DFT results

Calculations on orthorhombic Ba3Pt2Ga9 (Immm) with DFT (r2SCAN) yield a platinum electric field gradient (V_zz) of 17.6 ×10²¹ V/m² and an asymmetry parameter η of the Pt EFG tensor of 0.05.
With DFT (r2SCAN), we obtain for monoclinic Au2Ga2Se3S (C2) a gold electric field gradient (V_zz) of -38.6 ×10²¹ V/m², an asymmetry parameter η of the Au EFG tensor of 0.26, an Au quadrupolar coupling constant C_Q (absolute value) of 511 MHz and a max. NQR freq. (Au) of 258 MHz.
Calculations on monoclinic Sr2AuIn (P21/m) with DFT (r2SCAN) yield a gold electric field gradient (V_zz) of 20.0 ×10²¹ V/m², an asymmetry parameter η of the Au EFG tensor of 0.72, an Au quadrupolar coupling constant C_Q (absolute value) of 265 MHz and a max. NQR freq. (Au) of 143 MHz.
Calculations on tetragonal TiPt4Zn2Ga (P4/mmm) with DFT (r2SCAN) yield a platinum electric field gradient (V_zz) of -13.5 ×10²¹ V/m² and an asymmetry parameter η of the Pt EFG tensor of 0.46.
Calculations on orthorhombic Mo2CoPt (Pmm2) with DFT (r2SCAN) yield a platinum electric field gradient (V_zz) of 11.7 ×10²¹ V/m² and an asymmetry parameter η of the Pt EFG tensor of 0.02.
With r2SCAN+rVV10, we obtain for AuGeSe3 (C2/m) a gold electric field gradient (V_zz) of 26.7 ×10²¹ V/m², an asymmetry parameter η of the Au EFG tensor of 0.21, an Au quadrupolar coupling constant C_Q (absolute value) of 354 MHz and a max. NQR freq. (Au) of 178 MHz.
Calculations on monoclinic Ti4Ir2Zn3 (C2/m) with DFT (r2SCAN) yield an iridium electric field gradient (V_zz) of 10.5 ×10²¹ V/m², an asymmetry parameter η of the Ir EFG tensor of 0.18, an Ir quadrupolar coupling constant C_Q (absolute value) of 208 MHz and a max. NQR freq. (Ir) of 105 MHz.
Calculations on La2AgAu (Pmn21) with DFT (r2SCAN) yield a gold electric field gradient (V_zz) of -15.4 ×10²¹ V/m², an asymmetry parameter η of the Au EFG tensor of 0.66, an Au quadrupolar coupling constant C_Q (absolute value) of 203 MHz and a max. NQR freq. (Au) of 109 MHz.